First-principles data

## AlLaO6Sc2 in P-3m1, no. 164
DFT (PBEsol) results
density: 4.507 g/cm3
avg. NN distance rNN: 2.088 Å
unit-cell edge length a: 3.487 Å
lattice parameter c: 12.31 Å
average Al-site bond length (6 nearest neighbors): 2.163 Å

## NbO4W in Cmmm, no. 65
DFT (PBEsol) results
density: 8.344 g/cm3
avg. NN distance rNN: 1.990 Å
unit-cell edge length a: 6.977 Å
unit-cell edge length b: 7.038 Å
lattice parameter c: 2.762 Å
average W-site bond length (6 nearest neighbors): 2.004 Å

## GaTe4V in P-6m2, no. 187
PBE+D3(BJ) results
remark: doubtful: the cell's symmetry or starting geometry may have kept it from a lower structure
density: 6.975 g/cm3
avg. NN distance rNN: 2.766 Å
unit-cell edge length a: 3.580 Å
lattice parameter c: 13.54 Å
average Ga-site bond length (6 nearest neighbors): 2.840 Å

## HPW in P-6m2, no. 187
rev-vdW-DF2 results
density: 10.56 g/cm3
avg. NN distance rNN: 2.127 Å
unit-cell edge length a: 3.047 Å
lattice parameter c: 8.446 Å
average H-site bond length (3 nearest neighbors): 1.902 Å